Calculated properties

With r2SCAN, we obtain for Cl diffusion along the coincidence-site-lattice interface between Cu(111) and β-Si3N4(0001) (9:1 lattice match, 0° rotation, strains of -0.3% and -0.3% in Si3N4) (remark: this method missed its lab check; an idealized interface) a diffusion barrier of the Cl_CuV_Cu pair along [-101] of 1.61 eV and a diffusion barrier of the Cl_CuV_Cu pair along [1-21] of 1.61 eV.